Formula, Symmetry, Theory, Result
TiCuIn, Cmcm, r2SCAN, mean Bader charge (Ti) 1.06 e; mean Bader charge (Cu) -0.64 e; mean Bader charge (In) -0.41 e
thallium palladium protactinium selenide (TlPdPaSe3), Cmcm, r²SCAN+rVV10, mean Bader charge (Tl) 0.59 e; mean Bader charge (Pd) -0.17 e; mean Bader charge (Pa) 2.07 e; mean Bader charge (Se) -0.83 e